r2SCAN+rVV10 and r2SCAN predicts that Ba6TeSe5 (C2/m, No. 12) has a hole Fröhlich coupling constant of 2.69, a polaron binding energy Ep (holes) of 58 meV, an effective mass of the hole polaron of 1.2 m₀ and a mean longitudinal optical phonon energy of 21 meV.
r2SCAN+rVV10 and r2SCAN predicts that YInGeS4 (P21, No. 4) has a hole Fröhlich coupling constant of 2.46, a polaron binding energy Ep (holes) of 54 meV, an effective mass of the hole polaron of 1.3 m₀ and a mean longitudinal optical phonon energy of 21 meV.